Simulation summary

Compound  Case  Method  Remark  Result
an N dangling bond (backed by two Si) with added F near the interface of Si3N4 on the polar faces of Al0.25Ga0.75N  4.6 Å into the amorphous Si3N4 from interface 2, the N face, (000-1), of Al0.25Ga0.75N against Si3N4  HSE06  one site in one model; the defect moves or rebonds away from this site  total spin magnetic moment (q = +1) 1 μB; F–N bond length, the shortest bond of the F atom, in charge state +1 1.441 Å; IAO charge of the F atom, charge state +1 -0.24 e; largest Hirshfeld atomic magnetic moment, on N, in charge state +1 0.65 μB
O vacancy with 2 N in place of 2 O beside it near the interface of Al2O3 on GaN(0001)  0.8 Å into the amorphous Al2O3 from interface 1, the Ga face, (0001), of GaN against Al2O3  HSE06  one site in one model; involves a charge at which two N have bonded as N2 or its anion; the defect moves or rebonds away from this site  total spin magnetic moment (q = +4) 0.00 μB
interstitial O near the interface of SiO2 on Si0.75Ge0.25(001) strained to Si  1.9 Å into the amorphous SiO2 from interface 1, bonded to 1 Ge + 2 Si at charge +1, bonded to 2 Si at charge -2  HSE06  one site in one model  total spin magnetic moment (q = -2) 0.00 μB; O–Si bond length, the shortest bond of the O atom, in charge state -2 1.607 Å; IAO charge of the O atom, charge state -2 -0.94 e
interstitial chlorine near the interface of SiO2 on Si3N4  2.5 Å into the amorphous SiO2 from interface 2, bonded to 1 N at charge +1, bonded to 1 Si at charge -1  HSE06  one site in one model  total spin magnetic moment (q = 0) 1 μB; IAO charge of the Cl atom, charge state 0 -0.05 e; largest Hirshfeld atomic magnetic moment, on Cl, in charge state 0 0.78 μB
single H atom on free-standing monolayer 1H-WSe2 with two Se vacancies, one per face, as close together as possible  at the transition state for passing through  rev-vdW-DF2 on r²SCAN+rVV10 geometries  -  total magnetic moment 1 μB
a Si vacancy with added H near the interface of amorphous SiO2 on amorphous InGaZnO4  1.8 Å into the amorphous SiO2 from interface 1  HSE06  one site in one model; a broken-symmetry spin state  total spin magnetic moment (q = +2) 1 μB; H–O bond length, the shortest bond of the H atom, in charge state +2 0.997 Å; IAO charge of the H atom, charge state +2 0.41 e; largest Hirshfeld atomic magnetic moment, on O, in charge state +2 0.94 μB
O vacancy close to the o-Hf0.5Zr0.5O2(100)/a-Al2O3 heterointerface  3.3 Å into the orthorhombic Hf0.5Zr0.5O2 from interface 1, at a site bonded to 1 Hf + 2 Zr  HSE06  one site in one model  total spin magnetic moment (q = 0) 0.00 μB; shortest distance between neighboring atoms across the vacancy, Hf-Zr, charge state 0 3.48 Å
magnesium substituting for hafnium near the interface of amorphous HfO2 on amorphous SiO2  0.2 Å into the amorphous SiO2 from interface 2, at a site bonded to 7 O  HSE06  one site in one model  total spin magnetic moment (q = -2) 0.00 μB; Mg–O bond length, the shortest bond of the Mg atom, in charge state -2 1.912 Å; IAO charge of the Mg atom, charge state -2 1.66 e